Simulation summary

Q: What does HSE06 on r²SCAN geometries give for a Ga atom (bonded to 4 O; 3.11 Å from the defect) at interstitial H (charge -1; as a hydroxyl; nearest metals In at 2.6 Å, In at 2.8 Å, In at 2.9 Å, Ga at 3.0 Å and In at 3.1 Å) in amorphous indium gallium zinc oxide with an atomic ratio of In:Ga:Zn = 2:2:1 (remark: such values missed their lab check; a learned potential made the glass; the structure isn't a minimum in HSE06; metals trap two of the electrons, and in HSE06 such forms are almost never as stable as charge +1; includes a lasting rearrangement of the glass)?
A: The quadrupole coupling C_Q of ⁷¹Ga is 13.2 MHz.

Q: What does r²SCAN with semicore states give for a Ga atom (bonded to 4 O at 1.79 to 1.89 Å) in amorphous indium gallium zinc oxide with an atomic ratio of In:Ga:Zn = 1:3:2 (defect-free, quenched sample 2) (remark: such values missed their lab check; a learned potential made the glass)?
A: The quadrupole coupling C_Q of ⁷¹Ga is -18.9 MHz.

Task: estimate the HSE06 on r²SCAN geometries result for a Ga atom (bonded to 4 O; 3.24 Å from the defect) at an O vacancy holding one H (charge -1; as H on metal; the missing O was bonded to 2 Ga and 1 Zn; nearest metals Zn at 1.6 Å, Ga at 1.8 Å, Zn at 3.0 Å, Ga at 3.2 Å and Zn at 3.3 Å) in amorphous oxide of Ga and Zn in the atomic ratio 1:2 (remark: such values missed their lab check; a learned potential made the glass; metals trap two of the electrons, and in HSE06 such forms are almost never as stable as charge +1).
Answer: quadrupole coupling C_Q of ⁷¹Ga 24.5 MHz

Q: What does HSE06 on r²SCAN geometries give for a Ga atom (bonded to 5 O at 1.86 to 2.00 Å) in InGaZnO4 with an amorphous structure (defect-free, quenched sample 7) (remark: such values missed their lab check; a learned potential made the glass)?
A: The quadrupole coupling C_Q of ⁷¹Ga is 15.0 MHz.